Computed values

formula & space group & theory & remark & result & experimental value \\
\hline
strontium gallium oxide (Sr3Ga4O9) & P-1 & G₀W₀@r2SCAN, before the exciton & - & calculated Eg (G0W0, no excitonic correction) 5.52 eV & - \\
neptunium gallium germanide (NpGaGe) & Cc & r2SCAN & - & mass per unit volume 9.72 g/cm^3; E_coh 4.28 eV/atom; DOS at the Fermi level 0.116 per eV per atom & - \\
cesium manganese iodide (Cs3MnI5) & I4/mcm & r2SCAN+U+rVV10 & the magnetic order is undecided & magnetization M 0.56 μB/atom & - \\
platinum iodide (PtI4) & P3121 & r2SCAN+rVV10 & - & mass per unit volume 6.43 g/cm^3; E_coh 2.51 eV/atom & PtI4 (I41/a): density 6.064 g/cm³; PtI4 (phase not stated): cohesive energy 2.22 eV per atom (heats of formation) \\